Compound  Space group  System  Functional  Result
TiV4C5  R-3m, no. 166  pressurized to 1.5 GPa  DFT (r2SCAN)  lattice parameter a 2.950 Å; unit-cell edge length c 36.14 Å; ρ_calc 5.700 g/cm³; average nearest-neighbor distance 2.075 Å; minimum distance from Ti to its nearest neighbors 2.126 Å; longest Ti bond length in the first coordination shell 2.126 Å
Ag6Ni  I4/mmm, no. 139  -  DFT (PBEsol)  lattice parameter a 2.839 Å; unit-cell edge length c 27.30 Å; ρ_calc 10.65 g/cm³; average nearest-neighbor distance 2.748 Å
Pt2Si3  P-3m1, no. 164  -  DFT (r2SCAN)  lattice parameter a 3.962 Å; unit-cell edge length c 5.881 Å; ρ_calc 9.854 g/cm³; average nearest-neighbor distance 2.462 Å
LaB4C4  P-6m2, no. 187  +2.4% equibiaxial strain in (0001)  DFT (r2SCAN)  lattice parameter a 5.525 Å; unit-cell edge length c 4.614 Å; ρ_calc 3.134 g/cm³; average nearest-neighbor distance 1.719 Å; minimum distance from C to its nearest neighbors 1.567 Å; longest C bond length in the first coordination shell 1.606 Å
La3CaSe4  Cmmm, no. 65  -  DFT (PBEsol)  lattice parameter a 8.485 Å; lattice parameter b 11.96 Å; unit-cell edge length c 4.220 Å; ρ_calc 5.991 g/cm³; average nearest-neighbor distance 2.963 Å
In2B3N5  I-4m2, no. 119  pressurized to 2 GPa  DFT (r2SCAN)  lattice parameter a 2.845 Å; unit-cell edge length c 22.30 Å; ρ_calc 6.113 g/cm³; average nearest-neighbor distance 1.771 Å; minimum distance from In to its nearest neighbors 2.067 Å; longest In bond length in the first coordination shell 2.103 Å
Hg2Zn5S7  I-4m2  -  DFT (PBEsol)  lattice parameter a 3.865 Å; unit-cell edge length c 39.01 Å; ρ_calc 5.428 g/cm³; average nearest-neighbor distance 2.370 Å
In5N2As3  Imm2, no. 44  -  DFT (r2SCAN)  lattice parameter a 3.979 Å; lattice parameter b 20.43 Å; unit-cell edge length c 5.518 Å; ρ_calc 6.122 g/cm³; average nearest-neighbor distance 2.351 Å